Computed values

## Rb₂LiVCl₆ (P3̄m1, No. 164)
r²SCAN+rVV10 results
volume per atom: 25 A^3/atom

## PBr₅ (phosphorus pentabromide) (P4̄3m, No. 215)
r²SCAN+D4 results
magnetic moment: 0.0 Bohr magnetons per atom

## LiBaP₇ (R3m, No. 160)
r2SCAN results
magnetic moment: 0.0 Bohr magnetons per atom

## KH₄BO₄ (I4₁/a, No. 88)
r2SCAN results
magnetic moment: 0.0 Bohr magnetons per atom